At the DFT (PBEsol) level, monoclinic Ag2HgSnSTe3 (Cm) shows a min. S–1NN distance of 2.468 angstrom and a maximum first-shell bond length around sulfur of 2.654 angstrom.

At the r²SCAN+D3(BJ) level, monoclinic SbS2 (C2/m) shows a min. S–1NN distance of 2.061 angstrom and a maximum first-shell bond length around sulfur of 2.721 angstrom.

According to r²SCAN+D3(BJ), HfZrS3Te (Cm) has a min. S–1NN distance of 2.517 angstrom and a maximum first-shell bond length around sulfur of 2.581 angstrom.

According to r²SCAN+D3(BJ), monoclinic Zr2TiSSe5 (Cm) has a min. S–1NN distance of 2.431 angstrom and a maximum first-shell bond length around sulfur of 2.544 angstrom.

At the r2SCAN meta-GGA level, La4S2TeSeH4 (C2/m) shows a min. S–1NN distance of 3.002 angstrom and a maximum first-shell bond length around sulfur of 3.072 angstrom.

According to r2SCAN meta-GGA, LiGaSeS (I212121) (-0.75% biaxial strain in the (001) plane) (remark: doubtful: two programs disagree under PBEsol) has a min. S–1NN distance of 2.295 angstrom.

At the r²SCAN+rVV10 level, monoclinic FeC2N2S2 (C2/m) (remark: not the ground state) shows a min. S–1NN distance of 1.641 angstrom and a maximum first-shell bond length around sulfur of 1.641 angstrom.

According to r²SCAN+D3(BJ), W2MoS6 (Cm) has a min. S–1NN distance of 2.395 angstrom and a maximum first-shell bond length around sulfur of 2.408 angstrom.

At the HSE06 hybrid DFT level, tetragonal LiCd2GaS4 (I-42m) (+3% biaxial strain in the (001) plane) (remark: doubtful: two programs disagree under PBEsol) shows a min. S–1NN distance of 2.296 angstrom.

According to r²SCAN+D3(BJ), monoclinic aluminium sulphide (C2/m) has a min. S–1NN distance of 2.169 angstrom and a maximum first-shell bond length around sulfur of 2.302 angstrom.

According to HSE06 hybrid DFT, Pb2SnSTeSe (Imm2) has a min. S–1NN distance of 2.891 angstrom and a maximum first-shell bond length around sulfur of 3.114 angstrom.

At the HSE06 hybrid DFT level, MgPb5SSe5 (P2/m) shows a min. S–1NN distance of 2.963 angstrom and a maximum first-shell bond length around sulfur of 3.006 angstrom.

At the r2SCAN meta-GGA level, triclinic Mg6SO3Se2 (P1) (at 3 GPa) (remark: doubtful: two programs disagree under PBEsol) shows a min. S–1NN distance of 2.365 angstrom.

At the HSE06 hybrid DFT level, monoclinic Cd4SSe3 (Pm) shows a min. S–1NN distance of 2.558 angstrom and a maximum first-shell bond length around sulfur of 2.579 angstrom.

According to r2SCAN meta-GGA, monoclinic CsKAg2ZrS4 (P2) has a min. S–1NN distance of 2.421 angstrom and a maximum first-shell bond length around sulfur of 2.604 angstrom.

According to r2SCAN meta-GGA, monoclinic Sn3Pb3S2Se4 (C2) has a min. S–1NN distance of 2.736 angstrom and a maximum first-shell bond length around sulfur of 3.231 angstrom.